First-principles data

Tc5Si3 (Pbam, #55) was studied in r²SCAN (remark: the magnetic order is undecided), where its magnetic moment per atom equals 0.00 μB/atom.